* tetragonal IrNiIn4 [P4/mmm]: hybrid DFT (HSE06) heat of formation -0.22 eV/atom